Compound  Space group  Case  Theory  Electron affinity [eV]
In3PAs2(11-20) slab  P3m1, trigonal  6.5 Å thick film  GGA-PBE  4.42